DFT results

At the LAK level, BaSrSbCl in R3m shows a direction-averaged hole mass m_h (harmonic mean) of 0.687 m₀. At the DFT (PBEsol) level, Ca2AgAu3Si2S8 in P2 shows a direction-averaged hole mass m_h (harmonic mean) of 0.454 m₀ and a median energy of optical excitations of 5.129 eV. According to r²SCAN+rVV10, HfRe2S3Se2Te in Cm has a direction-averaged hole mass m_h (harmonic mean) of 1.522 m₀. At the r2SCAN meta-GGA level, CdPb4S5 in I4 shows a direction-averaged hole mass m_h (harmonic mean) of 0.366 m₀. At the HSE06 hybrid DFT level, CaMgNbN3 in C2 shows a direction-averaged hole mass m_h (harmonic mean) of 0.586 m₀. According to TASK, a sheet of Bi2PoSe2 in R3m (1 layer) has a direction-averaged hole mass m_h (harmonic mean) of 0.489 m₀. According to TASK, Ba2Se3Sr2Te in I4/mmm has a direction-averaged hole mass m_h (harmonic mean) of 0.518 m₀. At the MS-B86bl level, As2Cs3Na2Rb in P3m1 (remark: doubtful) shows a direction-averaged hole mass m_h (harmonic mean) of 2.608 m₀. At the DFT (PBEsol) level, Ga2MgSe3Te in C2 shows a direction-averaged hole mass m_h (harmonic mean) of 0.327 m₀. According to mBEEF, CaPb2S4Sn in P2/m (remark: doubtful) has a direction-averaged hole mass m_h (harmonic mean) of 0.103 m₀. At the r2SCAN meta-GGA level, chalcopyrite As2BeGe shows a direction-averaged hole mass m_h (harmonic mean) of 0.189 m₀, a Voigt–Reuss–Hill shear modulus of 58.07 GPa, a modulus of elasticity (Hill average) of 139.3 GPa, a stiffness matrix element C11 of 134.4 GPa, a stiffness matrix element C12 of 49.59 GPa and a stiffness matrix element C13 of 47.67 GPa. At the TASK level, Pb3SSe2 in P2_1/m (remark: doubtful) shows a direction-averaged hole mass m_h (harmonic mean) of 0.172 m₀. At the HSEsol level, GaIn3Se4Te4 in P1 shows a direction-averaged hole mass m_h (harmonic mean) of 0.395 m₀. At the TASK level, FrGaS2 in C2/c shows a direction-averaged hole mass m_h (harmonic mean) of 2.851 m₀. At the r2SCAN meta-GGA level, La5NO2S2Se2 in C2/m shows a direction-averaged hole mass m_h (harmonic mean) of 2.143 m₀ and a ΔE_mix vs. C2/m La5NO2S4 and C2/m La5NO2Se4 of -3.498 meV/atom. According to PBEsol+D3, β-sodium disulfide in P6_3/mmc has a direction-averaged hole mass m_h (harmonic mean) of 0.871 m₀.